Simulation summary

At the r2SCAN level, one additional H atom incorporated in an amorphous Ta₄N matrix (individual cell, minimum-energy site, local environment: Ta at 1.95, 1.98, 2.06, 2.09 Å) (remark: a learned potential made the glass) shows a partial charge on hydrogen from Bader analysis of -0.66 e, a partial atomic volume Ω_H (rough estimate) of 2.3 Å^3 and a largest displacement of any host atom (here Ta) of 0.11 Å.